rubidium vanadium fluoride RbVF3 (space group Pm-3m, cubic)
functional: r2SCAN+U
E_form: -3.07 eV atom⁻¹

PtCrSbO6 (space group P4_2nm, tetragonal)
functional: r2SCAN+U
mean atomic volume: 10.8 A^3/atom

TiV3 intermetallic (space group P4/nmm, tetragonal)
functional: r2SCAN meta-GGA
mean atomic volume: 14.7 A^3/atom

orthorhombic Sr2Si (102)
functional: r2SCAN meta-GGA
surface formation energy: 0.69 J/m2

Ba3(BO3)2 (space group R-3c, rhombohedral)
functional: HSE06 hybrid DFT
theoretical band gap: 6.02 eV

strontium magnesium hydride Sr2MgH6 (space group P-3m1, trigonal)
functional: r2SCAN meta-GGA
E_form: -0.54 eV atom⁻¹

ZnInAsSe (113) (space group P-4m2, tetragonal)
functional: r2SCAN+rVV10
surface formation energy: 0.76 J/m2

zirconium rhodium boride Zr2Rh6B (space group Fm-3m, cubic)
functional: r2SCAN meta-GGA
mean atomic volume: 14.3 A^3/atom

BaAg2SiTe4 (space group I222, orthorhombic)
functional: r2SCAN+rVV10
incompressibility: 32 GPa

Ti6PtSb (space group Pm-3), (210) surface
functional: r2SCAN meta-GGA
work function Φ: 3.84 eV

ordered AlSb0.5As0.5 (space group I-42d, tetragonal)
functional: r2SCAN+rVV10
modulus of rigidity (G): 38 GPa
elastic modulus (E): 95 GPa

L21 ScCu2Al
functional: r2SCAN meta-GGA
modulus of rigidity (G): 57 GPa
elastic modulus (E): 147 GPa

sodium nickel selenide Na2NiSe2 (space group Cmc2_1, orthorhombic)
functional: r2SCAN meta-GGA
net magnetic moment μ: 0.00 μ_B/atom

MnFe8 intermetallic (space group I4/mmm, tetragonal)
functional: r2SCAN meta-GGA
net magnetic moment μ: 1.88 μ_B/atom

RuSi4P4 (102) (space group P1, triclinic)
functional: r2SCAN+rVV10
remark: may be polar
surface formation energy: 1.68 J/m2

Ga2SiSe (space group Pna2_1, orthorhombic)
functional: r2SCAN+rVV10
calculated density: 4.47 g/cc
energy relative to competing phases: 54 meV per atom
energy of cohesion: 3.68 eV atom⁻¹

lanthanum magnesium molybdenum oxide La4MgMo2O12 (space group P-1, triclinic)
functional: HSE06 hybrid DFT
E_form: -2.94 eV atom⁻¹

inverse Heusler Fe2CoSi (space group F-43m), j: 0.5, double counting: fixed, bands: r2scan, kelvin: 600
functional: r2SCAN+DMFT at 600 K with J = 0.5 eV and a fixed double counting, paramagnetic
paramagnetic DMFT band gap: 0.0 eV
maximum single-axis long-lived local moment of the paramagnetic phase from DMFT: 1.40 μB
maximum instantaneous local moment along a single axis (DMFT): 2.05 μB

CsHSeO4 (space group P2_1/c, monoclinic)
functional: HSE06 hybrid DFT
theoretical min. direct gap: 5.97 eV

calcium copper platinum oxide CaCu3Pt4O12 (space group Im-3, cubic), (211) slab
functional: r2SCAN meta-GGA
remark: perhaps lowered by a distortion
surface formation energy: 1.55 J/m2

copper beryllium gallium selenide CuBeGaSe3 (space group Cm, monoclinic)
functional: r2SCAN meta-GGA
net magnetic moment μ: 0.00 μ_B/atom

Fe4Ni (space group Fmmm)
functional: PBEsol+DMFT at 600 K with a fixed double counting
spectral weight on magnetic ions normalised to the total at the poorer edge of the DMFT energy gap, assigned 0 if there is no gap or a broad band sets it: 0.00 %
site-averaged persistent magnetic moment μ_Fe in DMFT: 1.98 μB

ZrTiCr4 (space group P-3m1)
functional: PBEsol+DMFT at 600 K with a fixed double counting, paramagnetic
paramagnetic DMFT band gap: 0.0 eV
DMFT mass enhancement 1/Z: 1.28
γ_DMFT per f.u.: 11.6 mJ/(mol K²)
maximum instantaneous local moment along a single axis (DMFT): 2.11 μB
maximum single-axis long-lived local moment of the paramagnetic phase from DMFT: 0.30 μB

chromium boride Cr2B (space group I4/mcm, tetragonal), (211) slab, NSP calculation
functional: r2SCAN meta-GGA
surface formation energy: 3.63 J/m2

SrCuBi (space group P63/mmc), (10-13) surface
functional: r2SCAN meta-GGA
surface formation energy: 0.73 J/m2

Ba3Sr4O7 (space group Immm)
functional: r2SCAN meta-GGA
mean atomic volume: 19.0 A^3/atom

Ba2Ir3O8 (space group C2/m), (110) surface
functional: r2SCAN meta-GGA
surface formation energy: 0.80 J/m2

AuBe5-type HfNi5, double counting: fixed, bands: r2scan, kelvin: 600
functional: r2SCAN+DMFT at 600 K with a fixed double counting, paramagnetic
paramagnetic DMFT band gap: 0.0 eV
maximum single-axis long-lived local moment of the paramagnetic phase from DMFT: 0.26 μB
maximum instantaneous local moment along a single axis (DMFT): 1.01 μB

HgPt3O6 (space group Cmmm)
functional: HSE06 hybrid DFT
theoretical band gap: 1.12 eV

Zn2In2O5 (space group R3m)
functional: DD-RSH-CAM with spin-orbit coupling
theoretical lowest direct band-to-band transition energy minus band gap in DD-RSH-CAM: 0.11 eV

manganese cobalt germanide Mn5Co6Ge (space group Immm, orthorhombic)
functional: r2SCAN meta-GGA
modulus of rigidity (G): 122 GPa
elastic modulus (E): 305 GPa

calcium cobalt nitride CaCoN (space group P4_2/mmc, tetragonal), (100) slab
functional: r2SCAN meta-GGA
surface formation energy: 1.55 J/m2